Relaxed structures from a DFT study of these cases, among others:
- the reaction OH(surface) + HBr(g) → Br(surface) + H2O(g) on AlN(0001), with OH on three in four of the top Al atoms and H2O on the rest, after replacing 1.0 OH per nm² by Br
- the reaction OH(surface) + 1/2 Br2(g) → Br(surface) + 1/2 O2(g) + 1/2 H2(g) on AlN(0001), with OH on three in four of the top Al atoms and H2O on the rest, after replacing 1.0 OH per nm² by Br
- the reaction OH(surface) + HBr(g) → Br(surface) + H2O(g) on AlN(0001), with OH on three in four of the top Al atoms and H2O on the rest, after replacing 3.0 OH per nm² by Br
- the reaction OH(surface) + 1/2 Br2(g) → Br(surface) + 1/2 O2(g) + 1/2 H2(g) on AlN(0001), with OH on three in four of the top Al atoms and H2O on the rest, after replacing 3.0 OH per nm² by Br
- the reaction OH(surface) + HBr(g) → Br(surface) + H2O(g) on AlN(0001), with OH on three in four of the top Al atoms and H2O on the rest, after replacing 6.0 OH per nm² by Br
- the reaction OH(surface) + 1/2 Br2(g) → Br(surface) + 1/2 O2(g) + 1/2 H2(g) on AlN(0001), with OH on three in four of the top Al atoms and H2O on the rest, after replacing 6.0 OH per nm² by Br
- the removal of one surface atom as AlBr3(g) on AlN(0001), with OH on three in four of the top Al atoms and H2O on the rest, after replacing 6.0 OH per nm² by Br
- the reaction OH(surface) + HBr(g) → Br(surface) + H2O(g) on AlN(0001), with OH on three in four of the top Al atoms and H2O on the rest, after replacing 9.0 OH per nm² by Br

They can include metastable forms and reference structures, such as a clean host or a free molecule. Learned potentials proposed many of the starting structures, and made any amorphous part.

The surface at one coverage (Al48Br6H18N48O6), relaxed in r2SCAN+rVV10 with the first 57 atoms held:
126
Lattice="10.7517 0 0 -5.3759 9.3113 0 0 0 31" pbc="T T F"
H 1.787 0.009 2
H -0.886 1.552 2
H 1.787 3.095 2.001
H 7.163 3.113 2
H 4.49 4.656 2.001
H 1.787 6.216 2.001
H 7.163 6.198 2.001
H -0.886 7.76 2.001
H 1.787 9.302 2.001
N 7.169 0.002 3.023
N 4.48 1.552 3.023
N 9.854 1.552 3.022
N 1.793 3.105 3.023
N 7.169 3.102 3.023
N -0.896 4.656 3.023
N 4.478 4.656 3.023
N -3.583 6.209 3.023
N 1.793 6.206 3.023
N -0.898 7.76 3.023
N 4.48 7.759 3.023
N -3.583 9.31 3.023
Al 3.62 0.064 3.588
Al 0.896 1.552 3.617
Al 6.199 1.552 3.587
Al 3.621 3.04 3.587
Al -1.755 3.167 3.588
Al 0.823 4.656 3.587
Al 6.272 4.655 3.618
Al -1.755 6.144 3.587
Al 3.62 6.271 3.587
Al 0.896 7.76 3.617
Al 6.199 7.759 3.587
Al 3.621 9.248 3.588
N 3.584 0 5.482
N 8.96 0 5.482
N 0.896 1.552 5.482
N 6.272 1.552 5.482
N -1.792 3.104 5.482
N 3.584 3.104 5.482
N 0.896 4.656 5.482
N 6.272 4.656 5.482
N -1.792 6.207 5.482
N 3.584 6.207 5.482
N -4.48 7.759 5.482
N 0.896 7.759 5.482
Al 1.792 0 6.071
Al 7.168 0 6.071
Al -0.896 1.552 6.071
Al 4.48 1.552 6.071
Al 1.792 3.104 6.071
Al 7.168 3.104 6.071
Al -0.896 4.656 6.071
Al 4.48 4.656 6.071
Al -3.584 6.207 6.071
Al 1.792 6.207 6.071
Al -0.896 7.759 6.071
Al 4.48 7.759 6.071
N 7.162 0.003 7.936
N 4.463 1.556 7.948
N 7.18 3.106 7.944
N -0.887 7.769 7.948
N -0.884 1.549 7.958
N 1.788 3.098 7.968
N -0.895 4.663 7.952
N 4.493 4.651 7.962
N -3.573 6.212 7.956
N 1.785 6.201 7.956
N 4.46 7.755 7.953
N -3.593 9.307 7.952
Al 6.261 1.563 8.521
Al -1.789 3.108 8.533
Al 6.256 7.749 8.537
Al 3.577 0.001 8.574
Al 8.943 0.004 8.553
Al 0.908 1.541 8.589
Al 3.587 3.11 8.6
Al 0.891 4.651 8.584
Al 6.296 4.655 8.616
Al -1.784 6.223 8.551
Al 3.578 6.187 8.579
Al 0.903 7.765 8.566
N 8.921 0.02 10.442
N 6.195 1.473 10.38
N -1.663 3.102 10.425
N 6.165 4.639 10.415
N -1.649 6.253 10.449
N 0.919 7.786 10.433
N 6.15 7.837 10.42
N 0.905 1.517 10.494
N 3.548 3.112 10.498
N 0.877 4.64 10.479
N 3.536 6.186 10.468
N -1.822 9.303 10.452
H 6.5 2.382 10.74
H 8.147 3.134 10.817
H 6.49 6.935 10.768
H -2.582 6.219 10.861
Al 9.874 1.509 11.036
Al 4.371 7.752 11.023
Al 7.146 0.023 11.077
Al 4.428 1.558 11.119
Al 1.776 3.095 11.092
Al -0.876 4.67 11.146
Al 4.485 4.655 11.112
H 6.871 4.685 11.14
Al 1.757 6.211 11.083
Al -0.844 7.844 11.101
Al -3.574 9.269 11.127
O 9.683 1.347 12.816
O 4.676 1.435 12.782
O 1.492 6.336 12.804
O 4.108 7.897 12.792
O 7.186 0.148 12.878
O -0.481 7.956 12.85
H 0.198 7.235 13.052
Br -1.705 4.702 13.293
H 4.311 7.074 13.296
H -0.439 1.867 13.356
Br 1.612 3.071 13.414
Br 4.783 4.882 13.414
H 1.608 5.571 13.381
Br -3.545 8.765 13.363
Al 8.778 0.008 13.641
Al 5.474 0.201 13.62
Br 3.844 9.31 15.819
Br 5.466 0.051 15.854

The surface at one coverage (Al48Br9H15N48O3), relaxed in r2SCAN+rVV10 with the first 57 atoms held:
123
Lattice="10.7517 0 0 -5.3759 9.3113 0 0 0 31" pbc="T T F"
H 1.787 0.009 2
H -0.886 1.552 2
H 1.787 3.095 2.001
H 7.163 3.113 2
H 4.49 4.656 2.001
H 1.787 6.216 2.001
H 7.163 6.198 2.001
H -0.886 7.76 2.001
H 1.787 9.302 2.001
N 7.169 0.002 3.023
N 4.48 1.552 3.023
N 9.854 1.552 3.022
N 1.793 3.105 3.023
N 7.169 3.102 3.023
N -0.896 4.656 3.023
N 4.478 4.656 3.023
N -3.583 6.209 3.023
N 1.793 6.206 3.023
N -0.898 7.76 3.023
N 4.48 7.759 3.023
N -3.583 9.31 3.023
Al 3.62 0.064 3.588
Al 0.896 1.552 3.617
Al 6.199 1.552 3.587
Al 3.621 3.04 3.587
Al -1.755 3.167 3.588
Al 0.823 4.656 3.587
Al 6.272 4.655 3.618
Al -1.755 6.144 3.587
Al 3.62 6.271 3.587
Al 0.896 7.76 3.617
Al 6.199 7.759 3.587
Al 3.621 9.248 3.588
N 3.584 0 5.482
N 8.96 0 5.482
N 0.896 1.552 5.482
N 6.272 1.552 5.482
N -1.792 3.104 5.482
N 3.584 3.104 5.482
N 0.896 4.656 5.482
N 6.272 4.656 5.482
N -1.792 6.207 5.482
N 3.584 6.207 5.482
N -4.48 7.759 5.482
N 0.896 7.759 5.482
Al 1.792 0 6.071
Al 7.168 0 6.071
Al -0.896 1.552 6.071
Al 4.48 1.552 6.071
Al 1.792 3.104 6.071
Al 7.168 3.104 6.071
Al -0.896 4.656 6.071
Al 4.48 4.656 6.071
Al -3.584 6.207 6.071
Al 1.792 6.207 6.071
Al -0.896 7.759 6.071
Al 4.48 7.759 6.071
N 1.78 0.01 7.941
N 4.478 1.549 7.938
N 7.171 3.104 7.939
N 4.479 4.659 7.939
N -0.881 7.754 7.941
N 7.177 0.002 7.954
N -0.896 1.55 7.97
N 1.789 3.113 7.955
N -0.902 4.642 7.968
N -3.577 6.22 7.955
N 1.791 6.207 7.97
N 4.471 7.747 7.968
Al 6.274 4.66 8.5
Al -1.782 6.208 8.544
Al -4.484 7.769 8.544
Al -1.796 9.304 8.532
Al 0.898 1.567 8.584
Al 6.269 1.555 8.553
Al 3.588 3.103 8.553
Al 8.946 3.092 8.608
Al 0.889 4.657 8.602
Al 3.58 6.19 8.608
Al 0.909 7.769 8.584
Al 3.589 9.306 8.602
N 6.224 4.573 10.344
N 6.247 1.559 10.421
N 3.603 3.086 10.421
N -1.636 6.219 10.425
N -4.548 7.901 10.425
N -1.805 9.288 10.385
N 0.914 1.592 10.462
N 8.913 3.072 10.522
N 0.877 4.657 10.502
N 3.58 6.151 10.522
N 0.922 7.795 10.462
N 3.594 9.295 10.501
H 6.677 5.357 10.8
H -2.528 6.243 10.911
H -4.082 7.139 10.911
Al 4.458 1.514 11.01
Al 7.171 0.042 11.098
Al 1.826 0.074 11.07
Al -0.872 1.537 11.149
Al 1.826 3.127 11.098
Al 7.108 3.064 11.135
Al -0.901 4.608 11.141
Al 4.476 4.584 11.134
Al 1.767 6.221 11.149
Al 4.441 7.731 11.14
Al -0.849 7.825 11.07
O 4.235 1.127 12.709
O -1.078 7.874 12.823
O -3.394 9.212 12.823
Br 5.798 3.837 13.11
Br 7.192 0.628 13.303
Br 2.323 3.438 13.304
Br -1.549 4.798 13.333
H -1.035 7.007 13.274
Br 4.929 7.266 13.333
H -4.167 8.818 13.275
Br -0.486 1.582 13.393
H 4.598 1.755 13.359
Br 1.613 6.578 13.393
Al -1.899 9.126 13.916
Br -2.832 7.511 15.366
Br 4.271 1.187 15.638

The surface at one coverage (Al48Br9H15N48O3), relaxed in r2SCAN+rVV10 with the first 57 atoms held:
123
Lattice="10.7517 0 0 -5.3759 9.3113 0 0 0 31" pbc="T T F"
H 1.787 0.009 2
H -0.886 1.552 2
H 1.787 3.095 2.001
H 7.163 3.113 2
H 4.49 4.656 2.001
H 1.787 6.216 2.001
H 7.163 6.198 2.001
H -0.886 7.76 2.001
H 1.787 9.302 2.001
N 7.169 0.002 3.023
N 4.48 1.552 3.023
N 9.854 1.552 3.022
N 1.793 3.105 3.023
N 7.169 3.102 3.023
N -0.896 4.656 3.023
N 4.478 4.656 3.023
N -3.583 6.209 3.023
N 1.793 6.206 3.023
N -0.898 7.76 3.023
N 4.48 7.759 3.023
N -3.583 9.31 3.023
Al 3.62 0.064 3.588
Al 0.896 1.552 3.617
Al 6.199 1.552 3.587
Al 3.621 3.04 3.587
Al -1.755 3.167 3.588
Al 0.823 4.656 3.587
Al 6.272 4.655 3.618
Al -1.755 6.144 3.587
Al 3.62 6.271 3.587
Al 0.896 7.76 3.617
Al 6.199 7.759 3.587
Al 3.621 9.248 3.588
N 3.584 0 5.482
N 8.96 0 5.482
N 0.896 1.552 5.482
N 6.272 1.552 5.482
N -1.792 3.104 5.482
N 3.584 3.104 5.482
N 0.896 4.656 5.482
N 6.272 4.656 5.482
N -1.792 6.207 5.482
N 3.584 6.207 5.482
N -4.48 7.759 5.482
N 0.896 7.759 5.482
Al 1.792 0 6.071
Al 7.168 0 6.071
Al -0.896 1.552 6.071
Al 4.48 1.552 6.071
Al 1.792 3.104 6.071
Al 7.168 3.104 6.071
Al -0.896 4.656 6.071
Al 4.48 4.656 6.071
Al -3.584 6.207 6.071
Al 1.792 6.207 6.071
Al -0.896 7.759 6.071
Al 4.48 7.759 6.071
N 1.781 0.003 7.946
N 7.161 0.004 7.945
N -0.888 4.657 7.945
N -3.58 6.208 7.938
N -0.888 7.776 7.944
N -0.887 1.55 7.96
N 4.473 1.563 7.958
N 1.788 3.1 7.981
N 7.181 3.092 7.95
N 4.491 4.651 7.959
N 1.786 6.197 7.953
N 4.458 7.758 7.961
Al -1.786 3.11 8.541
Al -1.79 6.216 8.513
Al 6.266 7.75 8.523
Al 3.57 0.012 8.565
Al 8.941 0.011 8.564
Al 0.899 1.542 8.602
Al 6.265 1.555 8.554
Al 3.588 3.115 8.604
Al 6.297 4.65 8.599
Al 0.889 4.657 8.6
Al 3.576 6.184 8.578
Al 0.907 7.757 8.564
N 3.54 0.025 10.441
N -1.665 3.115 10.435
N 6.175 4.604 10.389
N -1.674 6.239 10.37
N 0.924 7.757 10.425
N 6.179 7.84 10.396
N 8.918 0.027 10.466
N 6.192 1.438 10.454
N 0.882 1.523 10.506
N 3.561 3.116 10.514
N 0.875 4.662 10.512
N 3.541 6.185 10.472
H 6.527 2.345 10.796
H 8.141 3.175 10.815
H -2.593 6.217 10.81
H 6.52 6.95 10.769
Al -0.876 7.811 11.044
Al 4.404 7.758 10.976
Al 4.413 1.547 11.092
Al 9.857 1.527 11.081
Al 1.77 3.1 11.115
Al 4.513 4.668 11.119
H 6.878 4.717 11.109
Al 1.766 6.214 11.112
Al 1.772 9.272 11.13
Al -0.898 4.704 11.155
Al -3.584 9.279 11.153
O 4.314 7.836 12.74
O -0.771 7.901 12.706
O 1.785 9.138 12.922
H 4.708 7.024 13.167
Br -1.762 4.909 13.258
Br 9.501 1.634 13.446
Br 4.789 1.698 13.436
Br 1.733 3.034 13.378
Br 5.1 4.993 13.374
Br -3.604 8.813 13.383
Br 1.748 6.248 13.498
Al 0.219 8.704 13.777
Al 3.259 8.738 13.839
Br 3.783 8.325 15.968
Br 0.116 8.578 16.01

The surface at one coverage (Al48Br9H15N48O3), relaxed in r2SCAN+rVV10 with the first 57 atoms held:
123
Lattice="10.7517 0 0 -5.3759 9.3113 0 0 0 31" pbc="T T F"
H 1.787 0.009 2
H -0.886 1.552 2
H 1.787 3.095 2.001
H 7.163 3.113 2
H 4.49 4.656 2.001
H 1.787 6.216 2.001
H 7.163 6.198 2.001
H -0.886 7.76 2.001
H 1.787 9.302 2.001
N 7.169 0.002 3.023
N 4.48 1.552 3.023
N 9.854 1.552 3.022
N 1.793 3.105 3.023
N 7.169 3.102 3.023
N -0.896 4.656 3.023
N 4.478 4.656 3.023
N -3.583 6.209 3.023
N 1.793 6.206 3.023
N -0.898 7.76 3.023
N 4.48 7.759 3.023
N -3.583 9.31 3.023
Al 3.62 0.064 3.588
Al 0.896 1.552 3.617
Al 6.199 1.552 3.587
Al 3.621 3.04 3.587
Al -1.755 3.167 3.588
Al 0.823 4.656 3.587
Al 6.272 4.655 3.618
Al -1.755 6.144 3.587
Al 3.62 6.271 3.587
Al 0.896 7.76 3.617
Al 6.199 7.759 3.587
Al 3.621 9.248 3.588
N 3.584 0 5.482
N 8.96 0 5.482
N 0.896 1.552 5.482
N 6.272 1.552 5.482
N -1.792 3.104 5.482
N 3.584 3.104 5.482
N 0.896 4.656 5.482
N 6.272 4.656 5.482
N -1.792 6.207 5.482
N 3.584 6.207 5.482
N -4.48 7.759 5.482
N 0.896 7.759 5.482
Al 1.792 0 6.071
Al 7.168 0 6.071
Al -0.896 1.552 6.071
Al 4.48 1.552 6.071
Al 1.792 3.104 6.071
Al 7.168 3.104 6.071
Al -0.896 4.656 6.071
Al 4.48 4.656 6.071
Al -3.584 6.207 6.071
Al 1.792 6.207 6.071
Al -0.896 7.759 6.071
Al 4.48 7.759 6.071
N 1.767 0.002 7.923
N 4.484 1.556 7.933
N 7.182 3.094 7.948
N -3.558 6.22 7.947
N -0.882 7.771 7.941
N 4.442 7.761 7.949
N -0.894 1.549 7.969
N 1.801 3.091 7.977
N -0.892 4.667 7.97
N 4.503 4.656 7.952
N 1.775 6.197 7.973
N 1.775 9.307 7.96
Al 3.568 0.009 8.509
Al -1.792 3.113 8.549
Al 6.249 7.752 8.491
Al 8.924 0.007 8.582
Al 0.9 1.537 8.581
Al 6.263 1.557 8.567
Al 3.62 3.099 8.583
Al 0.896 4.635 8.602
Al 6.313 4.661 8.587
Al -1.773 6.243 8.582
Al 3.575 6.184 8.566
Al 0.888 7.761 8.614
N 3.488 0.025 10.332
N 6.127 7.84 10.349
N 6.214 4.646 10.376
N 8.889 0.022 10.497
N 0.891 1.502 10.492
N 6.205 1.501 10.461
N -1.665 3.116 10.451
N 3.642 3.081 10.468
N 0.909 4.58 10.525
N 3.543 6.174 10.454
N -1.605 6.307 10.487
N 0.888 7.754 10.507
H 6.487 2.454 10.719
H 6.486 6.948 10.7
H 8.142 3.161 10.834
H -2.534 6.256 10.908
Al 9.866 1.514 11.04
Al 4.378 7.747 10.983
Al 1.871 3.029 11.066
Al 4.536 4.648 11.068
H 6.905 4.765 11.104
Al 1.769 6.178 11.081
Al -3.58 9.233 11.058
Al 4.414 1.429 11.172
Al -0.864 4.695 11.166
Al -0.896 7.993 11.2
Al 1.71 9.305 11.224
O 4.997 0.088 12.357
O 4.439 7.76 12.77
Br -3.081 8.056 13.05
O 2.029 9.131 12.998
H 4.74 6.878 13.139
Br 2.623 2.264 13.194
Br -1.658 4.759 13.31
Br 5.074 4.858 13.336
Br 1.688 5.974 13.369
Br -0.73 1.53 13.457
Al 5.85 0.115 13.919
Al 3.5 8.779 13.871
Br 6.312 2.115 14.877
Br -0.343 8 15.459
Br 3.643 8.269 16.021
